Task: estimate the r2SCAN result for the (111) facet of monoclinic PbZrO4 (P2/c, No. 13) (on: cation) (remark: with the H2O split).
Answer: ΔE_ads(H2O) at a metal/metalloid cation site -1.62 eV and H2O adsorption energy minus NH3 adsorption energy on a metal/metalloid cation 0.00 eV

Task: estimate the r2SCAN result for tetragonal PrCu4Al8 (I4/mmm, No. 139).
Answer: atomic volume 15.3 Å^3/atom